First-principles data

transition-state theory with Eckart tunneling on ωB97M-V//ωB97X-D3(BJ) predicts that the gas-phase oxidative addition Rh(hfac)(CO)2 + H2O → RhH(hfac)(OH)(CO)2 (hfac: hexafluoroacetylacetonate) (remark: this method missed its lab check on rates; may be far slower at low pressure) has a decadic logarithm of the fraction of reactive collisions in the infinite-pressure limit at 100 °C of -28.7, a decadic logarithm of the fraction of reactive collisions in the infinite-pressure limit at 200 °C of -23.5, a decadic logarithm of the fraction of reactive collisions in the infinite-pressure limit at 300 °C of -20.0 and a decadic logarithm of the fraction of reactive collisions in the infinite-pressure limit at 400 °C of -17.6.